Simulation summary

Task: estimate the PBE result for lithium tetraselenophosphate (Li$_3$PSe$_4$) (I-42m).
Answer: m$_e$* 1.06 m₀

Q: What does PBE give for Li$_4$Br$_3$Cl (Pm-3m)?
A: The m$_e$* is 0.38 m₀.

Q: What does LDA give for Be2Cd2HgTe5 (R3m)?
A: The m$_e$* is 0.07 m₀.

Q: What does PBEsol give for Li$_4$AgCl$_3$Br$_2$ (Immm)?
A: The m$_e$* is 0.48 m₀.

Q: What does PBEsol give for Cu$_2$InAlO$_4$ (P-3m1)?
A: The m$_e$* is 0.52 m₀.

Task: estimate the PBEsol result for In$_2$Al$_3$As$_5$ (Imm2).
Answer: m$_e$* 0.06 m₀

Task: estimate the PBE+D3(BJ) result for a free-standing 2D crystal of γ-indium(II) selenide (2 layers).
Answer: m$_e$* 0.15 m₀

Q: What does PBE+D3(BJ) give for a free-standing 2D crystal of Bi$_2$Br$_3$I$_3$ (Cm) (2 layers)?
A: The m$_e$* is 0.42 m₀.

Q: What does GLLB-SC give for a free-standing 2D crystal of SnPS$_3$ (R-3) (1 layer)?
A: The m$_e$* is 0.79 m₀.

Q: What does PBEsol give for Cs$_2$SnBr$_3$Cl$_3$ (Fmm2)?
A: The m$_e$* is 0.43 m₀.

Task: estimate the r2SCAN+D4 result for Bi$_4$Sb$_2$Te$_9$ (Cm).
Answer: m$_e$* 0.11 m₀

Q: What does mBJ give for In$_2$GaAl$_3$Sb$_5$As (Cm)?
A: The m$_e$* is 0.08 m₀.